B4 zinc monoxide, defect pair of a Li-on-Zn substitution and an Ag-on-Zn substitution (LiZn–AgZn), charge 0, spin 1, about Cs symmetry, nucleus: Zn with 4 O at 1.96 to 1.98 Å, 3.28 Å from the atom with the most spin, mean of 2 alike / HSE (remark: the isotropic part lacks core polarization) / isotropic hyperfine coupling constant of ⁶⁷Zn -6.39 MHz / Zn-67 anisotropic HFCC A$_{dip}$ (A∥ = A$_{iso}$ + 2A_dip) -0.65 MHz